According to r²SCAN, NiRu5 (P-6m2, hexagonal) (uniaxially strained by +1.2% along [1-100]) has a lowest zone-centre optic mode frequency (negative when imaginary) of 81.31 1/cm.